DFT results

* MnLi<sub>2</sub>O<sub>2</sub> (Immm, no. 71): r2SCAN meta-GGA (remark: not the ground state; doubtful: the run may have ended in a false, metastable or unconverged electronic or spin state) maximum local spin moment 2.573 μ_B